Simulation summary

[the study of doping limits (r2SCAN, against HSE06's band edges)] Cu2InAlSe4 (I-4): p-type dopability limit above the valence band edge = -0.13 eV, n-type doping limit (E_CBM − EF) = 0.38 eV, higher of the two doping limits, each measured into the gap from its band edge = 0.38 eV
[the study of doping limits (r2SCAN, against HSE06's band edges)] Ca5CdO6 (C2/m, no. 12): p-type dopability limit above the valence band edge = 0.22 eV, n-type doping limit (E_CBM − EF) = 1.07 eV